Simulation summary

PtCoV₆ (space group Pm3̄, #200) was studied in r²SCAN, where its bulk modulus equals 223 GPa.

Sr2BiZnO5 (space group Cmc21) was studied in r²SCAN, where its bulk modulus equals 101 GPa.

Within r²SCAN, Y2Mg3 (space group P4/mmm) is found to have a bulk modulus of 42 GPa.

SnCl₄·5H₂O (space group C2/c, #15) was studied in r2SCAN+rVV10, where its bulk modulus equals 19 GPa.

La₄SiSbN (space group Cmcm, #63) was studied in r2SCAN+rVV10, where its bulk modulus equals 66 GPa.

Within r²SCAN, YNiP (space group P63/mmc) is found to have a bulk modulus of 132 GPa.

Within r²SCAN, ordered Ta₁.₅Nb₀.₅Co (space group Fmm2, #42) is found to have a bulk modulus of 230 GPa.

Ir₄La₅Ca (space group C2/m, #12) was studied in r²SCAN, where its bulk modulus equals 72 GPa.

Within r²SCAN, PtNbGe (space group Pnma, #62) is found to have a bulk modulus of 204 GPa.

Ti₉C₂N₄ (space group P3̄c1, #165) was studied in r²SCAN, where its bulk modulus equals 230 GPa.

Within r²SCAN, AuPtNb (space group Cmcm, #63) is found to have a bulk modulus of 222 GPa.

Within r²SCAN, Zn₂ZrSb (space group I4̄m2, #119) is found to have a bulk modulus of 101 GPa.

Mg₄LaSi₂ (space group P4₂/mnm, #136) was studied in r²SCAN, where its bulk modulus equals 60 GPa.

Within r²SCAN, IrCoZrHf (space group F4̄3m, #216) is found to have a bulk modulus of 177 GPa.

FeMn₃ (space group Pmm2, #25) was studied in r²SCAN, where its bulk modulus equals 90 GPa.

Within r²SCAN, ordered TiNiIrGa₀.₅Al₀.₅ (space group P4̄m2, #115) is found to have a bulk modulus of 214 GPa.

Within r²SCAN, CuPt₆Mo (space group P4/mmm, #123) is found to have a bulk modulus of 264 GPa.

Ga₄AgCa (space group Cmcm, #63) was studied in r²SCAN, where its bulk modulus equals 63 GPa.

Pd4Pt4Te (space group I4/mmm) was studied in r²SCAN, where its bulk modulus equals 203 GPa.

CrIn₂ScO₆ (space group R3, #146) was studied in r2SCAN+U, where its bulk modulus equals 189 GPa.

Ga₃Sr₂Ge (space group Fmmm, #69) was studied in r²SCAN, where its bulk modulus equals 51 GPa.

Within r²SCAN, TiNiIrGa (space group I-4m2) is found to have a bulk modulus of 216 GPa.

Hf2Zr2O (space group P4/mmm) was studied in r²SCAN, where its bulk modulus equals 138 GPa.

Pd₄La₂CaGe₃ (space group P4̄m2, #115) was studied in r²SCAN, where its bulk modulus equals 91 GPa.

Within r²SCAN, GaY₃O₆ (space group Cmc2₁, #36) is found to have a bulk modulus of 150 GPa.

Ga₂ZnCu₄Ca (space group R3̄m, #166) was studied in r²SCAN, where its bulk modulus equals 81 GPa.

Zr₂Te (space group C2/m, #12) was studied in r2SCAN+rVV10, where its bulk modulus equals 74 GPa.

Within r²SCAN, Rh2InSn2 (space group Pmmn) is found to have a bulk modulus of 126 GPa.

Ca5Al2Sn (space group I4/mcm) was studied in r²SCAN, where its bulk modulus equals 31 GPa.

TaVB3 (space group Cmcm) was studied in r²SCAN, where its bulk modulus equals 304 GPa.

C10H18N8O14U (space group P-1) was studied in r2SCAN+rVV10, where its bulk modulus equals 14 GPa.

Ca8Mn3N8 (space group C2/m) was studied in r²SCAN, where its bulk modulus equals 79 GPa.